First-principles data

Compound  Space group  Case  Functional  Remark  Energy of the lowest plasmon for the best-conducting or the mean polarisation [eV]
Zr4AlGe  I422  -  r2SCAN, for the best-conducting or the mean polarisation  above a zero of ε1 at 1.47 eV that is too damped to count  16.69
HfTa2N  P4/nmm  -  r2SCAN, for the best-conducting or the mean polarisation  above a zero of ε1 at 2.31 eV that is too damped to count  20.83
ordered PtIn0.5Ga0.5  Pmmn  -  r2SCAN, for the best-conducting or the mean polarisation  above a zero of ε1 at 9.46 eV that is too damped to count  13.17
SrLaTe2  P-3m1  -  r2SCAN+rVV10, for the best-conducting or the mean polarisation  -  1.36
Au4InSb3  Cmmm  -  r2SCAN+rVV10, for the best-conducting or the mean polarisation  -  10.36
Hf2TaGe2  P4/mbm  -  r2SCAN, for the best-conducting or the mean polarisation  above a zero of ε1 at 0.82 eV that is too damped to count  19.15
La5Ge5Si2  Cmcm  -  r2SCAN, for the best-conducting or the mean polarisation  above a zero of ε1 at 0.92 eV that is too damped to count  13.49
Sc3Al  P63/mmc  -  r2SCAN, for the best-conducting or the mean polarisation  above a zero of ε1 at 0.58 eV that is too damped to count  13.57
Lu3Pd4  R-3  wavelength: 633, thickness: 10  r2SCAN, for the best-conducting or the mean polarisation  above a zero of ε1 at 2.38 eV that is too damped to count  11.71
TiTaMo  C2/m  -  r2SCAN+rVV10, for the best-conducting or the mean polarisation  above a zero of ε1 at 2.36 eV that is too damped to count  10.38
LaB2C2  P4/mbm  wavelength: 633, thickness: 10  PBEsol, for the best-conducting or the mean polarisation  -  1.46
Zr4AgIn3  I4/mmm  -  r2SCAN, for the best-conducting or the mean polarisation  above a zero of ε1 at 1.88 eV that is too damped to count  13.91
Zr3SiC  Cmcm  -  r2SCAN, for the best-conducting or the mean polarisation  above a zero of ε1 at 1.30 eV that is too damped to count  17.85
Fe5Al6  Immm  -  r2SCAN, for the best-conducting or the mean polarisation  above a zero of ε1 at 1.74 eV that is too damped to count  18.14
Sc5O  C2/c  -  r2SCAN, for the best-conducting or the mean polarisation  above a zero of ε1 at 0.60 eV that is too damped to count  13.06
AgCr2Te4  Fd-3m  -  r2SCAN, for the best-conducting or the mean polarisation  above a zero of ε1 at 0.68 eV that is too damped to count  16.42
Ti2InN  P63/mmc  -  r2SCAN+rVV10, for the best-conducting or the mean polarisation  above a zero of ε1 at 0.75 eV that is too damped to count  14.52
dihafnium selenide (Hf2Se)  P63/mmc  -  r2SCAN, for the best-conducting or the mean polarisation  above a zero of ε1 at 0.51 eV that is too damped to count  19.02
ThPd5Ag2  I4/mmm  -  r2SCAN, for the best-conducting or the mean polarisation  above a zero of ε1 at 0.43 eV that is too damped to count  9.65
Y11Ge10  I4/mmm  -  r2SCAN, for the best-conducting or the mean polarisation  above a zero of ε1 at 3.66 eV that is too damped to count  15.04
Y5Co2Au  I4/mcm  -  r2SCAN, for the best-conducting or the mean polarisation  above a zero of ε1 at 0.67 eV that is too damped to count  12.79
Pt2InSb  P-6m2  -  r2SCAN+rVV10, for the best-conducting or the mean polarisation  above a zero of ε1 at 5.25 eV that is too damped to count  14.71
Sc5MgIn3  P63/mcm  -  r2SCAN, for the best-conducting or the mean polarisation  above a zero of ε1 at 0.71 eV that is too damped to count  12.96
RbY3Te4  P63/mmc  -  r2SCAN+rVV10, for the best-conducting or the mean polarisation  -  1.54